First-principles data

Task: estimate the DFT-PBEsol result for barium copper titanium hydride (BaCuTiH6) (space group F-43m, cubic).
Answer: magnetization M 0.11 μB/atom

Q: What does TASK give for P8Si3Sn3 (space group Pm, monoclinic)?
A: The reflectivity at 589 nm is 34.59 %, the index of refraction at 589 nm is 3.705, the extinction coefficient k at 589 nm is 0.722, the index of refraction at 193 nm is 1.736 and the extinction coefficient k at 193 nm is 2.374.

Task: estimate the DFT (r2SCAN) result for Pb3SiC (space group Ima2).
Answer: formation energy per atom 0.53 eV atom⁻¹

Task: estimate the DFT-PBEsol result for Cd6Pb2SSe4Te3 (space group Fmm2, orthorhombic).
Answer: computed direct band gap 0.878 eV

Q: What does MACE-MPA-0 (machine-learned potential) give for GaMn4Nb4Ni4Zn3 (space group P-43m, cubic)?
A: The lowest Γ-point phonon frequency excluding acoustic modes (imaginary reported as negative) is 63.69 cm⁻¹.

Task: estimate the DFT (r2SCAN) result for wurtzite BeTe (space group P63mc, hexagonal).
Answer: K_0 59 GPa
When BeTe (F-43m) is measured, the bulk modulus is 66.8 GPa.

Task: estimate the r²SCANh result for potassium cadmium tin iodide (K2CdSnI6) (space group R3, rhombohedral).
Answer: computed energy band gap 1.98 eV

Task: estimate the TASK result for BI3 (space group P63/m, hexagonal).
Answer: computed direct band gap 3.994 eV

Task: estimate the PBE+U result for the Gd-Ru-In compound Gd2RuIn (space group P63cm, hexagonal).
Answer: highest spin magnetic moment among all atomic sites 6.980 μ_B

Task: estimate the DFT (LDA) result for Ga2Al4P5As (space group Cm) (+2% biaxial strain in the (001) plane).
Answer: electron effective mass m* 0.36 m0

Q: What does HSE12s give for anti-ThCr2Si2-type BiGd2O2 (+1% (001) biaxial strain)?
A: The D(E) averaged from about 0.2 eV below to about 0.2 eV above E_F is 0.111 states/eV per atom, the spin polarization ratio near the Fermi energy is -1.87 %, the highest spin magnetic moment among all atomic sites is 6.958 μ_B, the E_strain is 2.423 meV per atom and the average in-plane stress (tensile positive) is 1.794 GPa.

Q: What does DFT-PBEsol give for the V-Ni compound V7Ni (space group Im-3m, cubic)?
A: The K_0 is 205 GPa.

Q: What does PET-OMat-S (machine-learned potential) give for the Co-Pt-Pd compound Co3Pt2Pd5 (space group P4/mmm, tetragonal)?
A: The atomic volume is 14.1 Å^3/atom.

Task: estimate the PBEsol+DMFT result for infinite-layer LaNiO2 (uniaxial [001] strain of +2.4%).
Answer: computed energy band gap 0.00 eV

Task: estimate the PBE+U result for Ag2GeMnO5 (space group P4/nmm, tetragonal).
Answer: formation energy per atom -1.28 eV atom⁻¹

Task: estimate the BEEF-vdW result for the Ni-Cu compound Ni7Cu3 (space group C2/m, monoclinic).
Answer: atomic volume 11.4 Å^3/atom